Calculated properties

crystal; symmetry; case; method; remark; result
4H-SiC; P6₃mc; Sc-F pair (Sc_Si–Fᵢ), 4H polytype, charge +1, spin 1/2, on the quasi-cubic site of Si, about Cs symmetry, nucleus: F with 1 C at 1.45 Å and 1 Sc at 1.88 Å, part of the defect, 2.48 Å from the atom with the most spin; PBEsol on HSE06 geometries; in a test radical the isotropic part was over 25% off the all-electron value; "Fermi contact hyperfine constant for ¹⁹F 69.8 MHz; axial component b of the fluorine-19 hyperfine interaction (A∥ = a_iso + 2b) 22.6 MHz"
theta-Al₂O₃; C2/m; F-F pair (F_O–F_O), charge +1, spin 1/2, on the O site with 3 Al at a mean 1.83 Å and the O site with 3 Al at a mean 1.79 Å, about C1 symmetry, nucleus: F with 3 Al at 1.84 to 1.98 Å, part of the defect, 1.9 Å from the atom with the most spin; hybrid DFT (HSE06); "this charge is never the stable one; in a test radical the isotropic part was over 25% off the all-electron value"; "Fermi contact hyperfine constant for ¹⁹F 1619 MHz; axial component b of the fluorine-19 hyperfine interaction (A∥ = a_iso + 2b) 120 MHz"
Si2N2O; Cmc21; F on O's site next to P on Si's site, charge +1, spin 1/2, about C1 symmetry, nucleus: F with 1 Si at 1.60 Å, part of the defect, 2.86 Å from the atom with the most spin; DD-PBE0 on HSE06 geometries; -; "Fermi contact hyperfine constant for ¹⁹F 2.20 MHz; axial component b of the fluorine-19 hyperfine interaction (A∥ = a_iso + 2b) 1.12 MHz; Voronoi spin population of the atom 0.001 electrons"
β-Ga₂O₃; C2/m; F-Ti pair (F_O–Ti_Ga), charge +1, spin 1/2, on the O site with 3 Ga at a mean 1.91 Å and the Ga site with 6 O at a mean 2.00 Å, about C1 symmetry, nucleus: F with 1 Ga at 1.93 Å and 1 Ti at 2.14 Å, part of the defect, 2.14 Å from the atom with the most spin; PBEsol on HSE06 geometries; in a test radical the isotropic part was over 25% off the all-electron value; "Fermi contact hyperfine constant for ¹⁹F 10.3 MHz; axial component b of the fluorine-19 hyperfine interaction (A∥ = a_iso + 2b) 13.1 MHz"
α-quartz GeO₂; P3₁21; F-F pair (F_O–F_O), charge +1, spin 1/2, about C1 symmetry, nucleus: F with 1 Ge at 1.72 Å, part of the defect, 3.2 Å from the atom with the most spin; r2SCAN on HSE06 geometries; "this charge is never the stable one; in a test radical the isotropic part was over 25% off the all-electron value"; "Fermi contact hyperfine constant for ¹⁹F 4.68 MHz; axial component b of the fluorine-19 hyperfine interaction (A∥ = a_iso + 2b) 1.47 MHz"
wurtzite GaN; P63mc; Ca on Ga's site next to interstitial F, charge -1, spin 1/2, about C1 symmetry, nucleus: F with 3 Ga at 2.00 to 2.19 Å, 1 Ca at 2.19 Å and 1 N at 2.25 Å, part of the defect, 2.25 Å from the atom with the most spin; DD-PBE0 on HSE06 geometries; -; "Fermi contact hyperfine constant for ¹⁹F 69.9 MHz; axial component b of the fluorine-19 hyperfine interaction (A∥ = a_iso + 2b) 80.5 MHz; Voronoi spin population of the atom 0.039 electrons"
monoclinic HfO₂; P2₁/c; S-F pair (S_O–Fᵢ), charge 0, spin 1/2, on the O site with 3 Hf at a mean 2.08 Å, about C1 symmetry, nucleus: F with 3 Hf at 2.24 to 2.52 Å, 4 O at 2.38 to 2.55 Å and 1 S at 2.54 Å, part of the defect, 2.54 Å from the atom with the most spin; hybrid DFT (HSE06); "this charge is never the stable one; in a test radical the isotropic part was over 25% off the all-electron value"; "Fermi contact hyperfine constant for ¹⁹F 25.9 MHz; axial component b of the fluorine-19 hyperfine interaction (A∥ = a_iso + 2b) 23.9 MHz"
Ge; -; vacancy-F pair (V_Ge–Fᵢ), at the measured lattice, charge -1, spin 1, about Cs symmetry, nucleus: F with 1 Ge at 1.81 Å, part of the defect, 2.73 Å from the atom with the most spin; hybrid DFT (HSE06); "the ground state is unsure; probably depends on the cell's size; in a test radical the isotropic part was over 25% off the all-electron value"; "Fermi contact hyperfine constant for ¹⁹F 49.5 MHz; axial component b of the fluorine-19 hyperfine interaction (A∥ = a_iso + 2b) -8.85 MHz"
rutile SnO₂; -; F-Zn pair (F_O–Zn_Sn), charge 0, spin 1/2, about Cs symmetry, nucleus: F with 2 Sn at 2.11 to 2.12 Å, part of the defect, 3.33 Å from the atom with the most spin; r2SCAN on HSE06 geometries; in a test radical the isotropic part was over 25% off the all-electron value; "Fermi contact hyperfine constant for ¹⁹F -3.23 MHz; axial component b of the fluorine-19 hyperfine interaction (A∥ = a_iso + 2b) 0.90 MHz"